First-principles data

r²SCAN run on tetragonal CdPd₂Pt [P4/mmm, No. 123] finished: V/N = 15.9 Å³ per atom
LAK run on trigonal CrTaSiC₃ [P3m1, No. 156] finished: density of states within about 0.2 eV of the Fermi energy = 0.295 states/eV per atom, spin polarisation near the Fermi level = -36.92 %, largest single-site spin moment (m_max) = 2.478 Bohr magnetons